Calculated properties

According to MACE-MPA-0 (machine-learned potential), ordered Sc<sub>0.5</sub>In<sub>0.5</sub>N (R-3m, #166) has a Voigt–Reuss–Hill shear modulus of 93.85 GPa, an E<sub>Hill</sub> of 235.0 GPa, an elastic stiffness coefficient c<sub>11</sub> of 338.1 GPa, an elastic stiffness coefficient c<sub>12</sub> of 111.2 GPa, an elastic stiffness coefficient c<sub>13</sub> of 72.13 GPa and an elastic stiffness coefficient c<sub>33</sub> of 257.2 GPa.